Calculated properties

Formula & Space group & System & Method & Remark & Result \\
\hline
hexagonal La$_2$O$_3$ & P-3m1, no. 164 & N-N pair ($\mathrm{N_{O}}$–$\mathrm{N_{O}}$), charge +2, spin 1, on the O site with 6 La at a mean 2.73 Å and the O site with 4 La at a mean 2.39 Å, about Cs symmetry, nucleus: O with 4 La at 2.36 to 2.42 Å, 3.15 Å from the atom with the most spin, mean of 2 alike & DD-PBE0 on HSE06 geometries & the sign means little, as η is near 1 & ¹⁷O quadrupole coupling constant 0.48 MHz \\
bare W(110) & - & C atom (bonded to H, 2 C and Ru, and to W of the surface; one of 2 alike) of intact adsorbed RuCp2, coverage 0.88 per nm² & r2SCAN on r2SCAN+rVV10 geometries & partly dissociated, with a bond stretched by over 18% & ground-state partial charge on C from Bader analysis -0.31 e; Bader atomic charge q(C) in the core-hole final state, hole charge counted -1.08 e; Bader electrons gained by the adsorbate upon core-hole creation (overestimates the charge transfer) 0.89; spread of the C 1s initial-state shifts across like atoms (highest minus lowest) 0.07 eV \\
the reaction AlCpCl2* → AlCl2* + (Cp)* on Al-terminated NiAl(100) & - & - & harmonic transition-state theory on r2SCAN+rVV10//rev-vdW-DF2 & the same calculation in rev-vdW-DF2 missed its lab check on barriers & log₁₀(k_−1/s⁻¹), reverse step, per site with θ = 1 for each reacting adsorbate, T = 300 °C 7.9; log10 of the reaction probability per incident gas molecule at 300 °C 0.0 \\
the reaction Ru(Me-amd)2(CO)2* → Ru(Me-amd)(CO)2* + Me-amd* on Al-terminated RuAl(100) precovered with 2.5 CH3 per nm² & - & 1.61 nm² cell, Me-amd: N,N'-dimethylacetamidinate & optB88-vdW//rev-vdW-DF2 & the same calculation in rev-vdW-DF2 missed its lab check on clean surfaces' barriers; the barrier may be far too high, as the path may not begin at the reactant's lowest pose; any barrier to entering the layer is left out; DFT didn't follow the whole path & transition-state level on the energy profile, with the gas-phase reactant as zero -2.20 eV \\
β-Si3N4(0001) with 6.0 NH2 and 6.0 NH per nm² & - & reaction N-ZrCl3* + NH3 + NH3 → N-ZrCl2(NH2)* + NH3·HCl (co-reactant's ligand exchange; following N-H* + ZrCl4 → N-ZrCl3* + HCl; the grafted Zr is bonded to one N and three NH2 of the surface), 1.50 nm² cell & transition-state theory on RPBE//r2SCAN+rVV10 & r2SCAN+rVV10 missed its lab check on barriers; the products lie above the transition state & log10 of the surface reaction rate constant in s⁻¹, starting from the adsorbed state, at 100 °C -1.2; log10 of the surface reaction rate constant in s⁻¹, starting from the adsorbed state, at 200 °C 1.2; log10 of the surface reaction rate constant in s⁻¹, starting from the adsorbed state, at 300 °C 2.7; log10 of the surface reaction rate constant in s⁻¹, starting from the adsorbed state, at 400 °C 3.8 \\
monoclinic (P21/c) HfO2 with La on 6.25% of the cation sites and compensating vacancies on 1.56% of the O sites, with the dopants filling adjacent cation planes in turn, normal to the polar phase's b axis & - & stress-free, Hf30La2O63 cell & GGA-PBEsol & - & average low-frequency dielectric constant at constant strain 19.1; smallest principal static relative permittivity, strain-clamped 16.0; middle principal static relative permittivity at fixed strain 20.0; maximum principal value of the clamped static dielectric tensor (constant strain) 21.3 \\
Cu & Fm-3m, no. 225 & Rh_Cu + N_i defect complex, 108-site cell, d$_{pair}$ = 1.93 Å, 4 host neighbors in common, CN(N–Cu) = 5 & r²SCAN & - & V$_{rel}$(pair) − ΣV_rel(isolated defects) 0.3 Å³; maximum host-atom displacement 0.16 Å; Bader charge on Rh -0.14 e; minimum Rh-Cu distance 2.52 Å; off-center displacement of Rh 0.11 Å; Bader charge on N -1.12 e \\
zircon (ZrSiO$_4$) & - & La-H pair ($\mathrm{La_{Zr}}$–$\mathrm{H_{i}}$), charge +1, spin 1/2, about C1 symmetry, nucleus: O with 1 Si at 1.60 Å, 1 Zr at 2.19 Å and 1 La at 2.40 Å, 2.6 Å from the atom with the most spin & HSE & this charge is never the stable one & atomic p spin population ρ$_p$ (PAW sphere) 0.032 electrons \\